Simulation summary

According to HSE06 on r2SCAN geometries, an O atom (neighbours Ga at 1.89 Å (which has 4 O), Zn at 1.95 Å (3 O), Zn at 2.08 Å (4 O), In at 2.20 Å (6 O); 2.5 Å from the defect) at interstitial H (charge 0; as H on metal; nearest metals Zn at 1.7 Å, Zn at 1.9 Å, In at 2.7 Å, Ga at 2.9 Å and Ga at 3.1 Å) in a-InGaZnO4 (cooling rate 270 K/ps) (remark: a learned potential made the glass; the structure isn't a minimum in HSE06; this form is never the stable one in HSE06) has a net s spin on the atom (in its PAW sphere) of 0.002 electrons and a net p spin on the atom (in its PAW sphere) of 0.062 electrons.